Calculations on the etch step *Ga + *NH2 + HF(g) → *Ga-F + NH3(g) (HF turning NH2 into NH3; once the site has reacted with 1 HF) on GaN(10-10), with one F on each top Ga and one H on each top N (0.99 nm² cell) with r²SCAN+rVV10 yield a length of the new gallium–fluorine bond in the reaction product of 2.39 Å.